{"formula": "Cd2Zn3O5", "sg": "Imm2", "xc": "PBEsol", "ΔEf [eV/atom]": -1.28}
{"formula": "lead(II) oxide", "sg": "#31", "xc": "PBE+D3(BJ)", "ΔEf [eV/atom]": -1.11, "experimental value": "PbO (litharge, P4/nmm): formation enthalpy = -219 kJ/mol (298 K)"}
{"formula": "zinc-blende cadmium selenide", "sg": "#216", "xc": "PBE+D3(BJ)", "remark": "doubtful: it includes the strain energy of another functional's geometry", "ΔEf [eV/atom]": -0.54, "experimental value": "CdSe (α, P63mc): formation enthalpy = -147.1 kJ/mol (298.15 K, third-law evaluation, Knudsen effusion vapour pressure)"}
{"formula": "chromium tribromide", "case": "sheet", "xc": "PET-OMat-S (machine-learned potential)", "ΔEf [eV/atom]": -0.97}